Simulation summary

At the r2SCAN+rVV10 level, the band of the Ge-C stretch of CH3 bonded to Ge (one mode per cell) at the reacting site after the step SiH3CH3(g) → SiH3* + CH3* (at the two atoms of one dimer (bare Ge and bare Ge)) on Si(001)-2×1 with all other surface sites capped by H (2.4 nm² cell) (remark: the product may have lower forms) shows a harmonic wavenumber of 568 cm-1 and a harmonic wavenumber with D in place of H of 522 cm-1.
At the r2SCAN+rVV10 level, the band of the bend of OH bonded to Si (the higher in wavenumber of 2 such; one mode per cell) at the reacting site after the step O-Hf(C5H5)(OH)2* + H2O → O-Hf(OH)3* + CpH (earlier: HfCp(NMe2)3 binds at O-H and loses NMe2 as HNMe2, then H2O replaces the grafted group's NMe2 with OH, releasing HNMe2 (twice)) on hydroxylated α-cristobalite SiO₂(101) (single silanols, 4.9 OH/nm²) (1.6 nm² cell) (remark: such values missed their lab check in r2SCAN+rVV10; the product may have lower forms) shows a harmonic wavenumber of 1119 cm-1 and a harmonic wavenumber with D in place of H of 826 cm-1.